Computed values

formula, symmetry, theory, remark, magnetic moment per atom [μB/atom]
SrBe₄SnO₇, F4̄3m, r2SCAN+rVV10, -, 0.00
LiMg₄GaO₆, Cmmm, r2SCAN+rVV10, -, 0.00
Y₃NTe₃, Pnma, r2SCAN+rVV10, -, 0.00
FeVSi₂O₆, Pna2₁, r2SCAN+U, -, 0.00
Ca₂Ni₁₇, R3̄m, r2SCAN meta-GGA, -, 0.54
Rh2As, Fm-3m, r2SCAN meta-GGA, -, 0.00
Ir6CdSn2B3, P-62m, r2SCAN meta-GGA, -, 0.00
Ni5GeSb, Cmcm, r2SCAN meta-GGA, the magnetic order is undecided, 0.10
ScRhGe, Pnma, r2SCAN meta-GGA, -, 0.00
W4B7N7S8, P-6, r2SCAN meta-GGA, -, 0.00
Sr₃In, Pnma, r2SCAN meta-GGA, the magnetic order is undecided, 0.24
ordered Na₀.₇₅Li₀.₂₅DyCu₆O₈, Im3̄, r2SCAN+U, 4f moments left out, 0.00